Computed values

The neutral Pb vacancy (V_{Pb}) in galena (lead sulfide) (Fm-3m, #225) (Pb-rich environment, 32 atoms per supercell) was studied in TPSS (remark: doubtful), where its formation energy equals 2.53 eV.
The neutral O self-interstitial (O_{i}) in anatase titanium dioxide (I41/amd, #141) (O-rich environment, 30 atoms per supercell) was studied in GGA-PBE (remark: doubtful: it includes the strain energy of another functional's geometry), where its formation energy equals 1.50 eV.
Within GGA-PBEsol, a neutral Si interstitial in Si5GeN8 (Pm) (28-atom cell, from the pure elements) is found to have a formation energy of 5.69 eV.
A neutral W-on-Mo antisite defect (W_{Mo}) (next to 4 Mo and 4 W) in ordered W0.5Mo0.5 (C2/m, #12) (Mo-rich environment, 24 atoms per supercell) was studied in PET-OMat-S (machine-learned potential), where its formation energy equals 0.01 eV.
The neutral As vacancy (V_{As}) (next to 1 Al and 3 Ga) in CuPt-ordered Ga0.5Al0.5As (28-atom cell, μi = μi(pure element)) was studied in GGA-PBE, where its formation energy equals 3.38 eV.
Neutral interstitial H (H_{i}) in In6PAs5 (P3m1, #156) (36-atom cell, μi = μi(pure element)) was studied in LDA, where its formation energy equals 1.11 eV.
A neutral Te-on-Se antisite defect (Te_{Se}) in CdHg2SeTe2 (P3m1, #156) (24-atom cell, μi = μi(pure element)) was studied in GGA-PBE, where its formation energy equals 0.19 eV.
Within MACE-MPA-0 (machine-learned potential), a neutral V vacancy in TiVCu3In3 (P4mm) (32-atom cell, from the pure elements) is found to have a formation energy of -1.02 eV.
A neutral Pt-on-Pd antisite defect (Pt_{Pd}) in L12 Pd3Pt (Pd-rich environment, 32 atoms per supercell) was studied in GGA-PBEsol, where its formation energy equals 0.03 eV.
Within LDA, a neutral Ga-on-In antisite defect (Ga_{In}) (site 4 of 4) in In4GaAlN6 (P3m1, #156) (36-atom cell, μi = μi(pure element)) is found to have a formation energy of -1.30 eV.
Within MACE-MPA-0 (machine-learned potential), the neutral Mg vacancy (V_{Mg}) in MgZn2Te3 (Pmm2, #25) (24-atom cell, μi = μi(pure element)) is found to have a formation energy of 2.77 eV.
The neutral O vacancy (V_{O}) in rutile tin dioxide (Sn-rich environment, 24 atoms per supercell) was studied in LDA (remark: doubtful: it includes the strain energy of another functional's geometry), where its formation energy equals 1.49 eV.
A neutral Nb-on-Y antisite defect (Nb_{Y}) (site 1 of 2) in Y2TaNbO8 (C2, #5) (24-atom cell, μi = μi(pure element)) was studied in SevenNet-l3i5 (machine-learned potential), where its formation energy equals 5.58 eV.
Within GGA-PBE, a neutral Mo-on-Te antisite defect (Mo_{Te}) in WMoS2Te2 (P-6m2, #187) (-1.6% biaxial epitaxial strain on (0001) (ordered-phase indexing), 24-atom simulation cell, elemental phases as reference) (remark: doubtful: it includes the strain energy of another functional's geometry) is found to have a formation energy of 3.17 eV.
Within r²SCAN, neutral interstitial H (H_{i}) in ordered In0.5Ga0.5As (P1, #1) (24-atom cell, μi = μi(pure element)) (remark: doubtful) is found to have a formation energy of 1.62 eV.
Within GGA-PBE, the neutral Rb vacancy (V_{Rb}) (10-fold site) in Rb2Bi3 (Fmmm, #69) (Bi-rich environment, 30 atoms per supercell) is found to have a formation energy of 0.95 eV.
Within LDA, the neutral In self-interstitial (In_{i}) in ordered In0.5Al0.5N (Pmn21, #31) (32-atom cell, μi = μi(pure element)) (remark: doubtful: it includes the strain energy of another functional's geometry) is found to have a formation energy of 6.48 eV.
A neutral S vacancy in PdSeS (P21/c) (24-atom cell, from the pure elements) was studied in GGA-PBEsol (remark: doubtful), where its formation energy equals 2.20 eV.
Within GGA-PBE, the neutral Mn vacancy (V_{Mn}) in manganese titanate (MnTiO3) (R3c, #161) (40-atom cell, μi = μi(pure element)) is found to have a formation energy of 1.19 eV.
Within SevenNet-0 (machine-learned potential), a neutral Ge-on-Se antisite defect (Ge_{Se}) in alpha-germanium selenide (Pnma, #62) (Se-rich environment, 32 atoms per supercell) (remark: doubtful: it includes the strain energy of another functional's geometry) is found to have a formation energy of 1.90 eV.
A neutral O vacancy (next to 1 Ge) in Zr2GeSiO8 (I-4) (24-atom cell, from the pure elements) was studied in RPBE (remark: doubtful: it includes the strain energy of another functional's geometry), where its formation energy equals 3.25 eV.
A neutral P-on-Ga antisite defect (P_{Ga}) (site 4 of 5) in InGa5P5Sb (P3m1, #156) (36-atom cell, μi = μi(pure element)) was studied in PET-OMat-S (machine-learned potential), where its formation energy equals 2.36 eV.
Within PBE+D3, the neutral In vacancy (V_{In}) (next to 1 As and 3 Sb) in In3NAsSb (P3m1, #156) (24-atom cell, μi = μi(pure element)) (remark: doubtful: it includes the strain energy of another functional's geometry) is found to have a formation energy of 0.87 eV.
The neutral N vacancy (V_{N}) (site 3 of 3) in Sc5GaN6 (P-3m1, #164) (48-atom cell, μi = μi(pure element)) was studied in r2SCAN+D3(BJ)-ATM (remark: doubtful: it includes the strain energy of another functional's geometry), where its formation energy equals 2.75 eV.